{"formula": "half-Heusler RhZrSb", "case": "keeping the NbRhSb lattice", "xc": "r²SCAN", "mean nearest-neighbour distance [Å]": 2.677, "Zr-site bond length averaged over the 4 nearest neighbours [Å]": 2.677}
{"formula": "Cu2AgPS4", "sg": "Pmn2_1, orthorhombic", "case": "+1.6% (001) biaxial strain, out-of-plane dimension fixed", "xc": "r²SCAN", "mean nearest-neighbour distance [Å]": 2.200, "minimum first-shell distance around P [Å]": 2.088, "longest center-to-vertex distance in the P coordination polyhedron [Å]": 2.097}
{"formula": "TaAu3SSe3", "sg": "R3m, rhombohedral", "case": "keeping the Ag3TaSSe3 lattice", "xc": "r²SCAN", "mean nearest-neighbour distance [Å]": 2.467, "Au-site bond length averaged over the 4 nearest neighbours [Å]": 2.616}
{"formula": "Sc3As2S", "sg": "P-3m1, trigonal", "case": "+3.6% (0001) biaxial strain, out-of-plane dimension fixed", "xc": "r²SCAN", "mean nearest-neighbour distance [Å]": 2.746, "minimum first-shell distance around S [Å]": 2.772, "longest center-to-vertex distance in the S coordination polyhedron [Å]": 2.772}
{"formula": "trigonal Se", "case": "at 6 GPa", "xc": "r2SCAN+D3(BJ)", "remark": "doubtful: two programs disagree under rev-vdW-DF2", "mean nearest-neighbour distance [Å]": 2.414, "minimum first-shell distance around Se [Å]": 2.414, "longest center-to-vertex distance in the Se coordination polyhedron [Å]": 2.414}
{"formula": "PbO", "sg": "I4/m, tetragonal", "case": "[100]–[001] shear strain: +1.2%", "xc": "r2SCAN+rVV10", "mean nearest-neighbour distance [Å]": 2.222, "minimum first-shell distance around O [Å]": 2.221, "longest center-to-vertex distance in the O coordination polyhedron [Å]": 2.232}
{"formula": "VO", "sg": "P4/nmm, tetragonal", "case": "[100]–[001] shear strain: +1.5%", "xc": "PBEsol", "mean nearest-neighbour distance [Å]": 2.034, "minimum first-shell distance around O [Å]": 2.034, "longest center-to-vertex distance in the O coordination polyhedron [Å]": 2.118}
{"formula": "wolframite-type ScNbO4", "sg": "P2/c", "case": "+3% biaxial strain in the (001) plane, other dimensions held", "xc": "r²SCAN", "mean nearest-neighbour distance [Å]": 1.962, "minimum first-shell distance around Sc [Å]": 2.105, "longest center-to-vertex distance in the Sc coordination polyhedron [Å]": 2.286}
{"formula": "GeBi4Te7", "sg": "P-3m1, trigonal", "case": "uniaxial ε_[11-20] = -2.4%, ε⊥ = 0", "xc": "r2SCAN+rVV10", "mean nearest-neighbour distance [Å]": 3.036, "minimum first-shell distance around Te [Å]": 2.973, "longest center-to-vertex distance in the Te coordination polyhedron [Å]": 3.256}
{"formula": "Al4P3Sb", "sg": "I-42m, tetragonal", "case": "keeping the Ga4P3Sb lattice", "xc": "r²SCAN", "mean nearest-neighbour distance [Å]": 2.398, "Al-site bond length averaged over the 4 nearest neighbours [Å]": 2.435}
{"formula": "Mo2NiGa", "sg": "F-43m", "case": "on the lattice of Fe2NiGa", "xc": "r²SCAN", "mean nearest-neighbour distance [Å]": 2.478, "Mo-site bond length averaged over the 8 nearest neighbours [Å]": 2.478}
{"formula": "CdSiN2", "sg": "I-4m2, tetragonal", "case": "keeping the CdCN2 lattice", "xc": "r²SCAN", "mean nearest-neighbour distance [Å]": 1.677, "Si-site bond length averaged over the 2 nearest neighbours [Å]": 1.552}
{"formula": "SnCoSm3", "sg": "Pm-3m, cubic", "case": "keeping the La3CoSn lattice", "xc": "PBEsol", "remark": "doubtful", "mean nearest-neighbour distance [Å]": 2.820, "Sm-site bond length averaged over the 2 nearest neighbours [Å]": 2.605}
{"formula": "GaAlV6", "sg": "Pm-3, cubic", "case": "keeping the V6AlSn lattice", "xc": "r²SCAN", "mean nearest-neighbour distance [Å]": 2.485, "Ga-site bond length averaged over the 12 nearest neighbours [Å]": 2.722}
{"formula": "Mo3ZrC4", "sg": "I4/mmm, tetragonal", "case": "keeping the ZrTa3C4 lattice", "xc": "r²SCAN", "mean nearest-neighbour distance [Å]": 2.245, "Mo-site bond length averaged over the 6 nearest neighbours [Å]": 2.254}
{"formula": "L12 Ru3Nb", "sg": "Pm-3m, cubic", "case": "-2.4% (111) biaxial strain, out-of-plane dimension fixed", "xc": "r²SCAN", "mean nearest-neighbour distance [Å]": 2.672, "minimum first-shell distance around Nb [Å]": 2.672, "longest center-to-vertex distance in the Nb coordination polyhedron [Å]": 2.716}